Computed values

With GGA-PBEsol, we obtain for a sheet of TiCrCl6 a magnetic moment per atom of 0.5 Bohr magnetons per atom.
Calculations on substitutional Ga on the Sb site (6-fold site) in Sb4Te3 in R-3m, No. 166 (1 out of 16) with r²SCAN yield a substitutional energy of -0.2 eV.